We ran HSE06-D3(BJ)//r2SCAN+rVV10 with a ωB97M-V cluster correction on the reaction Mg-O-H* + SiMe3(NMe2) → Mg-O-SiMe3* + HNMe2 (next cycle's ligand exchange; following O-H* + MgCp2 → O-Mg(C5H5)* + CpH and then O-Mg(C5H5)* + H2O → O-Mg(OH)* + CpH; the grafted Mg is bonded to two O and one OH of the surface) on hydroxylated α-cristobalite SiO2(101) (single silanols, 4.9 OH/nm²) (1.63 nm² cell) (remark: not checked against measurements; the reference surface relaxed to a lower form; the starting fragment isn't quite the equation's) and found that its binding energy of the reactant to the surface (negative if bound) is -0.98 eV.
We ran r2SCAN+rVV10 on the etch step (*N)2Si(OH)2 + HF(g) → (*N)SiF(OH)2 + *NH (HF breaking the Si-N back bond; once the site has reacted with 1 H2O; the site also has a dative bond to *NH2) on β-Si3N4(0001) slab capped with 6.0 NH2/nm² and 6.0 NH/nm² (1.50 nm² cell) (remark: not checked against measurements) and found that its adsorption energy ΔE_ads of the unreacted species (more negative = more strongly bound) is -0.86 eV.
When the etch step (*Ge)2(*GeH)Ge(CH3) + HF(g) → (*Ge)2GeF(CH3) + *GeH2 (HF breaking the Ge-Ge dimer bond) on H-terminated Ge(100)-(2×1) (one H per dimer atom) (1.28 nm² cell) is calculated with RPBE//r2SCAN+rVV10 (remark: not checked against measurements), the adsorption energy ΔE_ads of the unreacted species (more negative = more strongly bound) is -0.01 eV and the reaction energy from separated reactants to product is 0.11 eV.
When the ligand transfer F* + MoO2Cl2 → Cl* + MoO2FCl, which hands Cl to a top Li atom (originally bonded to 5 F) on LiF surface with (100) orientation (1.18 nm² cell) is calculated with rev-vdW-DF2//r2SCAN+rVV10 (remark: not checked against measurements), the adsorption energy E_ads prior to reaction, with negative values for exothermic adsorption is -0.49 eV and the ΔE_rxn (separated reactants → separated products) is 0.41 eV.
We ran RPBE//r2SCAN+rVV10 on the reaction GeH4(g) + H* → GeH3* + H2(g) (exchange with a surface group; the molecule's Ge atom gives one of its own H atoms to the leaving group, and takes the surface's) at a surface Sn atom next to Ge on H-covered Ge(001)-2×1 (2.56 nm² cell) (remark: not checked against measurements) and found that its E_ads of the unreacted molecule (negative = bound) is 0.18 eV and its E_rxn at the most stable site found (separated products vs. separated reactants) is -0.40 eV.
We ran RPBE//r2SCAN+rVV10 on the ligand transfer F* + SnCl4 → Cl* + SnFCl3, which hands Cl to a top Zr atom (originally bonded to 5 F and 3 O) on fluorinated monoclinic ZrO2(-111) surface at a F coverage of 18.0 nm⁻² (1.33 nm² cell) (remark: not checked against measurements; the starting site has a lower form; the surface is metastable, as it has a lower form) and found that its adsorption energy E_ads prior to reaction, with negative values for exothermic adsorption is 0.40 eV and its final-state energy before desorption, relative to the separated reactants is 1.93 eV.